Calculated properties

With r2SCAN-D4//ωB97X-D3(BJ), we obtain for the gas-phase dissociative electron attachment e⁻ + GaMeCl → GaCl⁻ + CH3 (remark: not checked against measurements) a thermochemical threshold energy at 0 K of 0.54 eV. Calculations on the aqueous cleavage of the Si-C bond of Si(OH)3-CH2Cl (a cluster model of a low-k film, as made or after a plasma) by acid hydrolysis with H3O⁺ (3 further explicit waters, etchant at 1 mol/L, direct path with no adduct) with PBE0-D3(BJ)/SMD//B3LYP-D4 (remark: this method missed its lab check; probably too high, as the hydronium must stay beside the bond) yield a Gibbs energy barrier at 25 °C (largest rise from the reactants or any minimum reached first) of 194.3 kJ/mol and a log10 of the Eyring rate per bond in s⁻¹ (25 °C, 1 mol/L of etchant) of -21.2.